Calculated properties

gallium zinc oxide (amorphous, 1 Ga per 2 Zn), O atom (bonded to 1 Ga and 3 Zn; 3.70 Å from the defect) at interstitial H (charge -1; as H on metal; nearest metals Zn at 1.6 Å, Zn at 1.8 Å, Ga at 2.8 Å, Ga at 2.9 Å and Ga at 3.1 Å) by HSE06 on r2SCAN geometries (remark: such values missed their lab check; a learned potential made the glass; usually not the lowest form at this charge) → ¹⁷O QCC (C_Q) -4.02 MHz
amorphous Ga-Zn oxide (Ga:Zn = 1:1), O atom (bonded to 3 Ga at 1.84 to 1.90 Å), defect-free, quenched sample 1 by r²SCAN (remark: such values missed their lab check; a learned potential made the glass) → ¹⁷O QCC (C_Q) 6.37 MHz, electric-field-gradient (EFG) asymmetry η 0.17
amorphous multicomponent oxide with In, Ga and Zn cations in a mole ratio of 1:1:2, O atom (bonded to 1 In, 1 Ga and 2 Zn; 3.01 Å from the defect) at an O vacancy holding one H (charge -1; as H on metal; the missing O was bonded to 3 In and 1 Zn; nearest metals Zn at 1.9 Å, In at 2.2 Å, In at 2.6 Å, In at 3.1 Å and Zn at 3.7 Å) by r²SCAN (remark: such values missed their lab check; a learned potential made the glass; metals trap two of the electrons, and in HSE06 such forms are almost never as stable as charge +1; includes a lasting rearrangement of the glass) → ¹⁷O QCC (C_Q) -1.99 MHz, electric-field-gradient (EFG) asymmetry η 0.70
amorphous In-Zn oxide (In:Zn = 1:3), O atom (bonded to 1 In and 3 Zn; 3.25 Å from the defect) at interstitial H (charge +1; as a hydroxyl; nearest metals Zn at 2.2 Å, Zn at 2.3 Å, In at 2.7 Å, In at 2.8 Å and Zn at 2.9 Å) by HSE06 on r2SCAN geometries (remark: such values missed their lab check; a learned potential made the glass) → ¹⁷O QCC (C_Q) -1.54 MHz
gallium zinc oxide (amorphous, 1 Ga per 5 Zn), O atom (bonded to 4 Zn at 1.97 to 2.09 Å), pristine structure from quench run 1 by HSE06 on r2SCAN geometries (remark: such values missed their lab check; a learned potential made the glass) → ¹⁷O QCC (C_Q) 1.48 MHz
amorphous multicomponent oxide with In, Ga and Zn cations in a mole ratio of 1:3:6, O atom (bonded to 1 In, 1 Ga and 1 Zn; 2.75 Å from the defect) at interstitial H (charge -1; as H on metal; nearest metals Ga at 1.6 Å, In at 2.4 Å, Zn at 2.9 Å, Ga at 2.9 Å and Ga at 3.0 Å) by r²SCAN (remark: such values missed their lab check; a learned potential made the glass; usually not the lowest form at this charge) → ¹⁷O QCC (C_Q) 5.21 MHz, electric-field-gradient (EFG) asymmetry η 0.55
amorphous InGaZnO4, O atom (bonded to 1 In, 1 Ga and 1 Zn; 3.31 Å from the defect) at an O vacancy holding two H (charge 0; as two H on metals; the missing O was bonded to 1 Ga and 2 Zn; nearest metals Zn at 1.5 Å, Zn at 2.7 Å, Zn at 2.8 Å, Zn at 3.5 Å and Ga at 3.5 Å) by LAK on r2SCAN geometries (remark: such values missed their lab check; a learned potential made the glass; the structure isn't a minimum in HSE06; includes a lasting rearrangement of the glass) → ¹⁷O QCC (C_Q) 4.38 MHz
amorphous multicomponent oxide with In, Ga and Zn cations in a mole ratio of 2:3:1, O atom (bonded to 3 In and 1 Zn at 1.98 to 2.22 Å), pristine structure from quench run 2 by HSE06 on r2SCAN geometries (remark: such values missed their lab check; a learned potential made the glass) → ¹⁷O QCC (C_Q) 1.51 MHz
amorphous multicomponent oxide with In, Ga and Zn cations in a mole ratio of 1:1:4, O atom (bonded to 1 In and 3 Zn at 1.95 to 2.23 Å), pristine structure from quench run 3 by LAK on r2SCAN geometries (remark: such values missed their lab check; a learned potential made the glass) → ¹⁷O QCC (C_Q) -1.97 MHz
amorphous Ga2O3, O atom (bonded to 2 Ga; 2.69 Å from the defect) at interstitial H (charge -1; as a hydroxyl; nearest metals Ga at 2.4 Å, Ga at 2.5 Å, Ga at 2.5 Å, Ga at 2.6 Å and Ga at 2.9 Å) by r²SCAN (remark: such values missed their lab check; a learned potential made the glass; metals trap two of the electrons, and in HSE06 such forms are almost never as stable as charge +1) → ¹⁷O QCC (C_Q) 5.14 MHz, electric-field-gradient (EFG) asymmetry η 0.38
indium gallium oxide (amorphous, 3 In per 1 Ga), O atom (bonded to 3 In and 1 Ga at 1.89 to 2.33 Å), pristine structure from quench run 3 by HSE06 on r2SCAN geometries (remark: such values missed their lab check; a learned potential made the glass) → ¹⁷O QCC (C_Q) 2.34 MHz
amorphous multicomponent oxide with In, Ga and Zn cations in a mole ratio of 10:1:1, O atom (bonded to 3 In; 3.93 Å from the defect) at interstitial H (charge -1; as H on metal; nearest metals In at 1.9 Å, In at 2.2 Å, In at 2.5 Å, In at 3.4 Å and In at 3.6 Å) by HSE06 on r2SCAN geometries (remark: such values missed their lab check; a learned potential made the glass; usually not the lowest form at this charge; includes a lasting rearrangement of the glass) → ¹⁷O QCC (C_Q) 4.23 MHz
indium gallium oxide (amorphous, 1 In per 5 Ga), O atom (bonded to 3 Ga at 1.88 to 1.95 Å) (the higher in coupling of 2 such), pristine structure from quench run 2 by r²SCAN (remark: such values missed their lab check; a learned potential made the glass) → ¹⁷O QCC (C_Q) 4.63 MHz, electric-field-gradient (EFG) asymmetry η 0.13
amorphous multicomponent oxide with In, Ga and Zn cations in a mole ratio of 2:1:2, O atom (bonded to 1 Ga and 3 Zn; 3.37 Å from the defect) at an O vacancy (charge 0; the missing O was bonded to 1 In, 1 Ga and 2 Zn; nearest metals Zn at 1.6 Å, Ga at 1.8 Å, Zn at 1.8 Å, In at 2.9 Å and Zn at 3.4 Å) by LAK on r2SCAN geometries (remark: such values missed their lab check; a learned potential made the glass; the sign means little, as η is near 1) → ¹⁷O QCC (C_Q) -2.24 MHz
indium zinc oxide (amorphous, 1 In per 2 Zn), O atom (bonded to 1 In and 3 Zn; 2.86 Å from the defect) at an O vacancy (charge 0; the missing O was bonded to 2 In and 2 Zn; nearest metals In at 2.0 Å, Zn at 2.0 Å, Zn at 2.1 Å, In at 2.4 Å and Zn at 3.4 Å) by r²SCAN (remark: such values missed their lab check; a learned potential made the glass; it may ionize in a larger cell; the sign means little, as η is near 1) → ¹⁷O QCC (C_Q) -2.18 MHz, electric-field-gradient (EFG) asymmetry η 0.94
amorphous In-Ga oxide (In:Ga = 2:1), O atom (bonded to 2 In and 1 Ga at 1.81 to 2.15 Å), defect-free, quenched sample 1 by HSE06 on r2SCAN geometries (remark: such values missed their lab check; a learned potential made the glass) → ¹⁷O QCC (C_Q) 6.43 MHz